Simulation summary

crystal & functional & shortest bond from adsorbate C to surface Ir [Å] & C-H bond length within the adsorbate [Å] & longest C-C bond length within the adsorbate [Å] & longest C-O bond length within the adsorbate [Å] \\
\hline
CHC(O)CCO/Ir(211) & rev-vdW-DF2 & 2.05 & 1.10 & 1.52 & 1.22 \\